DFT results

| formula | functional | result |
|---|---|---|
| film of Fm-3m scandium monoselenide (100) on Pnma sodium magnesium fluoride (010) | r2SCAN+rVV10 | minimum distance across the interface d_min 2.49 Å; interface dipole Δ 2.61 eV |
| film of Pnma SrGd2O4(001) on Fd-3m silicon(111) | r2SCAN+rVV10 | minimum distance across the interface d_min 1.73 Å |
| film of Pnma titanium monosilicide (210) on Pmc2_1 ScAlN2(010) [wurtzite (10-10)] | r2SCAN+rVV10 | minimum distance across the interface d_min 1.84 Å; interface dipole Δ 2.23 eV |
| film of Pm-3m nickel monoaluminide (111) on P2_1/m Zn3Mo2O9(001) | r2SCAN+rVV10 | minimum distance across the interface d_min 1.79 Å; interface dipole Δ -0.0207 eV |
| film of Pm-3m ZrIr3(110) on Pm-3m cesium lead fluoride (110) | r2SCAN+rVV10 | minimum distance across the interface d_min 2.00 Å; interface dipole Δ -0.246 eV |
| film of Pm-3m HoTl(111) on P2_1/c zirconia(110) | r2SCAN+rVV10 | minimum distance across the interface d_min 2.17 Å; interface dipole Δ 0.576 eV |
| film of P6_3/m Nb3Te4(10-10) on F-43m cadmium telluride (110) | r2SCAN+rVV10 | minimum distance across the interface d_min 2.84 Å; interface dipole Δ -0.634 eV |
| film of Fm-3m barium selenide (100) on I-4 CZTS(001), lattice match 2 | r2SCAN+rVV10 | minimum distance across the interface d_min 2.36 Å |
| film of P6_3/mmc rhenium(10-10) on Pna2_1 lithium triborate (210) | r2SCAN+rVV10 | minimum distance across the interface d_min 2.15 Å; interface dipole Δ 0.944 eV |
| film of P6_3/mmc strontium(0001) on R-3 zinc silicate (21-31) | r2SCAN+rVV10 | minimum distance across the interface d_min 2.30 Å; interface dipole Δ -1.07 eV |
| film of Im-3m sodium(110) on Pm-3m rubidium calcium fluoride (110) | r2SCAN+rVV10 | minimum distance across the interface d_min 2.18 Å; interface dipole Δ 0.551 eV |
| Fm-3m Au(110) on Pnma LaLuO3(100) | r2SCAN+rVV10 | minimum distance across the interface d_min 2.14 Å; interface dipole Δ 1.16 eV |
| P63/mmc Tm(0001) on R-3m KSmS2(0001) | r2SCAN+rVV10 | minimum distance across the interface d_min 3.79 Å; interface dipole Δ 1.18 eV |
| film of Im-3m lithium(100) on F-43m gallium nitride (110) | r2SCAN+rVV10 | minimum distance across the interface d_min 1.92 Å; interface dipole Δ -1.55 eV |
| film of P6/mmm ThNi2(0001) on F-43m beryllium telluride (111)B, lattice match 2 | r2SCAN+rVV10 | minimum distance across the interface d_min 2.14 Å; interface dipole Δ -0.756 eV |
| P63/mmc Ta4AlC3(0001) on P4/nmm Bi2OS2(001) | r2SCAN+rVV10 | minimum distance across the interface d_min 2.39 Å; interface dipole Δ 0.812 eV |